Simulation summary

Compound; Symmetry; Case; Method; Theoretical energy gap E_g of the underlying band structure (overlap taken as negative) [eV]
chalcopyrite CdSiAs2; I-42d; temperature: 300, doping: 18; r²SCAN's bands with HSE06's correction to the gap (without spin-orbit coupling); 1.43